DFT results

AuSn2Sb2 (Pbam, No. 55), 197Au Mössbauer effect
functional: r2SCAN+rVV10
quadrupole splitting ΔEQ of Au: -0.69 mm/s
gold electric field gradient (Vzz): -6.02 ×10²¹ V/m²
η of the EFG at Au: 0.71

α-rhombohedral B, interstitial boron, in the growth that favours it most
functional: r2SCAN with HSE06 band edges
remark: further charges may be stable
formation energy for EF in the middle of the band gap: 4.03 eV

SrC2O2N2 (R3c, No. 161), antisite nitrogen on the oxygen sublattice, site 18b at 0.14 0.43 0.81, in equilibrium with the phases into which the crystal would decompose
functional: r2SCAN with HSE06 band edges
defect formation energy at the valence band maximum (q = 0): 1.74 eV

Ni5Rh4Ir (C2/m, No. 12)
functional: r2SCAN with spin–orbit coupling
Ir orbital moment for magnetization along [−0.28 0 1]: 0.013 Bohr magnetons
orbital magnetic moment of iridium with spins along the b axis: 0.039 Bohr magnetons

CrNi2Pd6 (Fmmm, No. 69)
functional: r2SCAN with spin–orbit coupling
Cr orbital moment for magnetization along the c axis: 0.023 Bohr magnetons
μ_orb of Cr (spins ∥ a): 0.028 Bohr magnetons

Hf(0001)/1L Bi2Se3
functional: r2SCAN+rVV10 with HSE06 band edges
remark: the sheet didn't stay whole; this method failed a lab check: a barrier's change between two contacts, against spectra
φBn: -0.805 eV

MgCo2Al (P4/mmm, No. 123)
functional: r2SCAN meta-GGA
remark: The state that began with all its spins parallel has lost its moments, and lies 22 meV per spin above this order in r2SCAN, which is far less than parallel spins do in the model. So its spins don't follow the model, and none of these values can be relied on
Néel temperature TN: 667 K
maximum magnon velocity: 180 km s⁻¹
slowest magnon speed: 100 km s⁻¹

HgSnAs2 (I-42d, No. 122), 119Sn Mössbauer effect
functional: r2SCAN+rVV10
tin electric field gradient (Vzz): -0.139 ×10²¹ V/m²